First-principles data

Within DFT-r2SCAN, Rb3SmV2O8 in P-3m1 is found to have an effective mass of electrons in the (001) plane of 1.2 m0 and an effective electron mass in the c direction of 3.1 m0.
SnSb2F8 in C2/m was studied in DFT-HSE06, where its calculated energy gap equals 4.43 eV.
Within DFT-r2SCAN, YCoGa3 in Pm-3m is found to have a L* (CIELAB colour) of 80, a colour parameter a* of -1, a CIE b* of -1 and a CIELAB chroma of 1.
Within DFT-r2SCAN, Ta5NbRu4 in C2/m is found to have a mean Bader atomic volume of tantalum of 14.6 Å^3, a mean Bader atomic volume of niobium of 13.8 Å^3 and a mean Bader atomic volume of ruthenium of 18.5 Å^3.
Within DFT-r2SCAN, Zr2VAuN in P4/mmm is found to have an elastic constant C11 of 350 GPa, an elastic constant C12 of 84.2 GPa, an elastic constant C13 of 105 GPa, an elastic constant C33 of 288 GPa, an elastic constant C44 of 94.0 GPa and an elastic constant C66 of 74.4 GPa.
C22H30CdCl2N10O6S2 in P-1 was studied in r²SCAN+rVV10, where its formation energy per atom equals -0.20 eV atom⁻¹.
K3SnGe2Br9 in P-3m1 was studied in r²SCAN+rVV10, where its average QTAIM charge of K equals 0.91 e, its average QTAIM charge of Sn equals 1.20 e, its average QTAIM charge of Ge equals 0.99 e and its average QTAIM charge of Br equals -0.65 e.
Within DFT-r2SCAN, Ti3TaMn8 in P3m1 is found to have a mean Bader atomic volume of titanium of 11.3 Å^3, a mean Bader atomic volume of tantalum of 17.9 Å^3 and a mean Bader atomic volume of manganese of 14.8 Å^3.